First-principles data

- MgBeC (P4/nmm, no. 129), (001) surface: r2SCAN meta-GGA ionization potential 2.2 eV
- MgSn3O7 (P-1), (011) surface: r2SCAN meta-GGA ionization potential 7.2 eV